Calculated properties

| compound | space group | case | theory | remark | result |
|---|---|---|---|---|---|
| post-reaction complex of the ligand exchange MoH2(O)Cl2 + AlH3 → MoH3(O)Cl + AlH2Cl in the gas phase | - | calculated as a singlet | PBE0-D3(BJ)//ωB97X-D3(BJ) (ωB97X-V for some structures) | not checked against measurements | ΔH(298 K) relative to separated reactants -222.9 kJ/mol |
| ferroelectric orthorhombic hafnium oxide | - | hydrogen–yttrium defect pair (H_i–Y_Hf), ground-state structure at each charge state q | r²SCAN | not checked against measurements | relaxation volume at charge -2, Fermi level at the top of the valence band 10.1 Å^3; ΔV_rel (q = -2, EF = EC) 6.5 Å^3; gradient of formation energy against tensile biaxial strain, (001) plane, charge -2, p-type limit (EF at VBM) -100 meV/%; dE^f/dε under [100] uniaxial tension, charge state -2, EF = EV 13 meV/% |
| (NH2 + H)/GaN(10-10) (1 NH2 per top Ga site, 1 H per top N site) | - | etch step *Ga + *NH + HF(g) + HF(g) → *Ga-F + *NH-H + HF(g) (HF splitting its H-F bond over Ga and NH, with a second HF as the proton's relay), lateral cell size: 0.99 nm² | rev-vdW-DF2//r²SCAN+rVV10 | not checked against measurements; a higher saddle may lie on the way; other bonds change too; the products lie above the transition state; the saddle covers only a later part of the step; the saddle may be that of another motion | reaction barrier relative to the initial structure of the pathway 0.04 eV; ETS (relative to separated reactants) -1.95 eV; overall barrier height (greatest energy of any state above any preceding one, desorption steps included) 1.80 eV |
| Ga2O3 in the amorphous phase | - | Ga atom (with a share of the trapped electrons; neighbours O at 1.87, 1.91, 1.96 and 1.99 Å; nearest metal Ga at 2.64 Å; 1.67 Å from the defect) at an O vacancy (charge 0; the missing O was bonded to 3 Ga; nearest metals Ga at 1.7 Å, Ga at 1.7 Å, Ga at 2.1 Å, Ga at 3.1 Å and Ga at 3.2 Å) | r²SCAN | a learned potential made the glass | increase in s-electron count within the atomic sphere relative to the same atom without the defect 0.05 |
| 2H-aluminum nitride | - | substitutional vanadium impurity at the aluminum site, charge 0, spin 1, about C3v symmetry, nucleus: V with 4 N at 1.96 to 2.01 Å, part of the defect and with the most spin | PBEsol on HSE06 geometries | not checked against measurements | ⁵¹V quadrupolar coupling constant 0.08 MHz |
| hydrolysis of SiH3–GeH3 (a cluster mimicking SiGe) at the Si–Ge bond promoted by NH3(aq) | - | 3 additional explicit water molecules, 1 M etchant, direct pathway without adduct formation | ωB97M-V/C-PCM//B3LYP-D4 | this method missed its lab check | Gibbs free energy of association of the separated reactants into the reactant complex at 25 °C 40.4 kJ/mol; Gibbs free energy ΔG of transition state 1 (where Si–O forms, Si–Ge breaks and H is transferred) relative to the reactants at infinite separation at 25 °C 72.3 kJ/mol; ΔG(separated reactants → intermediate) at 25 °C, with the bond cleaved and a new substituent on the central atom 47.3 kJ/mol; Gibbs free energy change from the isolated reactants to the second transition state (hydrogen transfer) at 25 °C 51.2 kJ/mol; relative Gibbs energy of the post-reaction complex (25 °C, separated reactants as zero) -26.5 kJ/mol |
| gaseous GeMe3(NiPr2) | - | name: (diisopropylamino)trimethylgermane | ωB97M-V//ωB97X-D3(BJ) | not checked against measurements | vertical IE 7.38 eV; ionization energy (adiabatic) 6.96 eV |
| Co substituting for Sc at the Σ11 (113)[1-10] symmetric tilt grain boundary in L12 Al3Sc | - | 0.9 solute atoms per nm² | LDA + Landauer transport | the same calculation in r2SCAN missed its lab check on pure metals' clean boundaries; the functionals differ widely on the added resistance; what a magnetic solute adds depends strongly on the functional; the functionals differ on the solute's moment; may not be converged; its magnetic state is unsure | RA of the spin-up channel alone 3.43 fΩ m²; spin-down specific resistance 3.43 fΩ m² |
| gaseous GaMe2(NMe3) | - | name: dimethyl(trimethylamine)gallium | G0W0@ωB97X-D3(BJ)//ωB97X-D3(BJ) | not checked against measurements | vertical ionization energy from occupied level 19 (counted from the HOMO, degenerate levels as one) 24.1 eV; vertical ionization energy from occupied level 20 (counted from the HOMO, degenerate levels as one) 24.2 eV; vertical ionization energy from occupied level 21 (counted from the HOMO, degenerate levels as one) 29.6 eV |
| near-interface O vacancy in GeO2/Ge(111) | - | z = 0.6 Å into a-GeO2 (z = 0 at interface 1), bonding neighbors: 2 Ge | r²SCAN | one site in one model; shallow levels aren't counted | defect charge stable across the Ge bandgap 0.00 e |
| densified glassy SiO2 with a single Co interstitial | - | EF = (E_VBM + E_CBM)/2 | r²SCAN+rVV10 on r²SCAN geometries | not checked against measurements; the glass is a bond-switching model | energetically favoured charge state 1 e |
| a-SiO2 functionalized with OH at 4.1 groups/nm² | - | Cl atom (in Cl3Ta; bonded to Ta; accepting an H bond from O; Cl-Ta 2.33 Å; one of 2 alike) of the adsorbed product of the step O-H* + O-TaCl4* → (O)2TaCl3* + HCl (earlier: TaCl5 binds at O-H and loses Cl as HCl), at a coverage of 0.69/nm² | HSE06 ΔSCF on r²SCAN+rVV10 geometries | not checked against measurements; one small patch, and a learned potential made the glass; the surface is metastable, as it has a lower form; the product may have lower forms | Cl 2p3/2 binding energy shift with respect to the mean Cl bonded to Ta in the free TaCl5 molecule (5 atoms) -0.44 eV |
| ordered Hf0.5Zr0.5O2 | #7 | strontium–magnesium defect pair (Sr_Hf–Mg_Hf), polar orthorhombic phase, Hf and Zr in alternate (001) planes, charge 0, atom: O with 1 O at 1.51 Å, 1 Mg at 1.99 Å, 1 Zr at 2.23 Å and 1 Sr at 2.90 Å, 2.0 Å from the defect | HSE06 ΔSCF on r²SCAN geometries | such values missed their lab check | O 1s core-level shift relative to the same site in the perfect crystal 2.45 eV; O 1s core-level shift with respect to the site-averaged pristine bulk value 2.21 eV |
| monoclinic ZrO2 | P21/c | N on O's site next to Ti on Zr's site, charge +2, spin 1/2, on the O site with 3 Zr at a mean 2.09 Å, about C1 symmetry, nucleus: Zr with 7 O at 2.07 to 2.28 Å, 3.12 Å from the atom with the most spin | HSE | not checked against measurements | ⁹¹Zr quadrupole coupling constant CQ -41.5 MHz; nuclear quadrupole coupling asymmetry η 0.12 |
| the gas-phase protolysis In(CH3)F2 + HF → InF3 + CH4 | - | - | PW6B95-D3(BJ)//ωB97X-D3(BJ) | the same calculation in ωB97M-V missed its lab check on activation energies | ΔH‡ (298 K, singlet path, vs. separated reactants) 60.5 kJ/mol |
| aluminum | #225 | W solute | r²SCAN | this method missed its lab check on differences between solutes | activation energy for vacancy-mediated diffusion at equilibrium, referenced to the most stable site 3.43 eV |